Simulation summary

triclinic Sr3ZnCoO6 (No. 2)
functional: HSE06
computed minimum vertical gap between the valence and conduction bands: 2.88 eV

monoclinic Rb2CdPuS4 (No. 10)
functional: HSE06
computed minimum vertical gap between the valence and conduction bands: 1.42 eV

RhSbS4 (C2/m)
functional: HSE06
computed minimum vertical gap between the valence and conduction bands: 2.00 eV
computed E_g (with SOC): 1.69 eV
computed lowest direct energy gap with spin–orbit effects: 2.00 eV

monoclinic Tl2CrS3 (No. 15)
functional: HSE06
computed minimum vertical gap between the valence and conduction bands: 0.79 eV
computed E_g (with SOC): 0.68 eV

cubic Fr2PtI6 (No. 225)
functional: HSE06
computed minimum vertical gap between the valence and conduction bands: 1.26 eV
computed E_g (with SOC): 1.06 eV
computed lowest direct energy gap with spin–orbit effects: 1.29 eV

trigonal Cs3Li2CeBr8 (No. 164)
functional: HSE06
computed minimum vertical gap between the valence and conduction bands: 4.14 eV

rhombohedral FrTlI2 (No. 166)
functional: HSE06
computed minimum vertical gap between the valence and conduction bands: 3.86 eV
computed E_g (with SOC): 3.34 eV
computed lowest direct energy gap with spin–orbit effects: 3.46 eV

tetragonal CuGa5Te8 (No. 111)
functional: HSE06
computed minimum vertical gap between the valence and conduction bands: 1.00 eV
computed E_g (with SOC): 0.76 eV
computed lowest direct energy gap with spin–orbit effects: 0.76 eV

monoclinic Co2As2O7 (cobalt(II) pyroarsenate) (No. 8)
functional: HSE06
computed minimum vertical gap between the valence and conduction bands: 3.82 eV

monoclinic GdNi2O4 (No. 15)
functional: HSE06
computed minimum vertical gap between the valence and conduction bands: 2.36 eV

BaSr2CoO5 (I4/mcm)
functional: HSE06
computed minimum vertical gap between the valence and conduction bands: 1.82 eV

KGe2Se4 (Cm)
functional: r²SCAN+rVV10
computed minimum vertical gap between the valence and conduction bands: 1.95 eV

orthorhombic RbCoPuS3 (No. 63)
functional: HSE06
computed minimum vertical gap between the valence and conduction bands: 0.96 eV

Na2Ag2USe4 (C2/m)
functional: HSE06
computed minimum vertical gap between the valence and conduction bands: 1.96 eV

tetragonal Rb2ScSi4O10F (No. 87)
functional: HSE06
computed minimum vertical gap between the valence and conduction bands: 6.67 eV
computed E_g (with SOC): 6.61 eV

monoclinic CaNiGe2O6 (No. 14)
functional: HSE06
computed minimum vertical gap between the valence and conduction bands: 4.22 eV

C4H10Cl4NbS2 (P21)
functional: HSE06
computed minimum vertical gap between the valence and conduction bands: 1.84 eV

C12H20OS4 (P-1)
functional: HSE06
computed minimum vertical gap between the valence and conduction bands: 3.93 eV
computed E_g (with SOC): 3.91 eV

monoclinic BaCd2CoF8 (No. 10)
functional: HSE06
computed minimum vertical gap between the valence and conduction bands: 3.80 eV

monoclinic CsBiPdF6 (No. 8)
functional: HSE06
computed minimum vertical gap between the valence and conduction bands: 3.60 eV
computed E_g (with SOC): 3.31 eV
computed lowest direct energy gap with spin–orbit effects: 3.46 eV

rhombohedral Bi2Po2S (No. 166)
functional: HSE06
computed minimum vertical gap between the valence and conduction bands: 0.32 eV
computed E_g (with SOC): 0.00 eV

monoclinic KSrBP2O8 (No. 9)
functional: HSE06
computed minimum vertical gap between the valence and conduction bands: 7.30 eV
computed E_g (with SOC): 7.25 eV

Hg2SiSe4 (I-4)
functional: HSE06
computed minimum vertical gap between the valence and conduction bands: 1.73 eV
computed E_g (with SOC): 1.60 eV
computed lowest direct energy gap with spin–orbit effects: 1.60 eV

orthorhombic RbK2VF5 (No. 71)
functional: HSE06
computed minimum vertical gap between the valence and conduction bands: 2.86 eV

triclinic CdGa2Se3S (No. 1)
functional: HSE06
computed minimum vertical gap between the valence and conduction bands: 2.62 eV
computed E_g (with SOC): 2.52 eV

NiC2N4H2 (Pnnm)
functional: HSE06
computed minimum vertical gap between the valence and conduction bands: 4.40 eV

HgTl2Te (R-3m)
functional: HSE06
computed minimum vertical gap between the valence and conduction bands: 1.25 eV
computed E_g (with SOC): 0.00 eV

trigonal PbEu2S3 (No. 164)
functional: HSE06
computed minimum vertical gap between the valence and conduction bands: 1.47 eV

KTlIn2Cl8 (I-4)
functional: r²SCAN+rVV10
computed minimum vertical gap between the valence and conduction bands: 4.01 eV
computed E_g (with SOC): 3.84 eV

monoclinic V2P3O10 (No. 11)
functional: r²SCAN+U
computed minimum vertical gap between the valence and conduction bands: 0.92 eV

Co(CH4N2S)2(SCN)2 (P-1)
functional: HSE06
computed minimum vertical gap between the valence and conduction bands: 3.37 eV

NaAlSbH (R-3m)
functional: r2SCAN
computed minimum vertical gap between the valence and conduction bands: 2.52 eV
computed E_g (with SOC): 1.74 eV